Computed values

We ran DFT-r2SCAN on an O atom (bonded to 2 In and 1 Ga; to 2 In and 2 Ga without the defect; 2.79 Å from the defect) at an O vacancy holding two H (charge +2; as one H on metal and a hydroxyl; the missing O was bonded to 1 Ga and 3 Zn; nearest metals Zn at 1.8 Å, Zn at 1.9 Å, Zn at 2.7 Å, Ga at 3.1 Å and In at 3.4 Å) in amorphous InGaZnO4 (remark: not checked against measurements; a learned potential made the glass; without the cell's charged background, about 0.2 eV higher per unit of positive charge; with the core hole its sign may differ) and found that its initial-state O 1s core-level shift (CLS) from the mean O binding energy in the defect-free film is -0.09 eV and its initial-state O 1s core-level shift (CLS) from the same atom's binding energy in the pristine structure is 0.00 eV.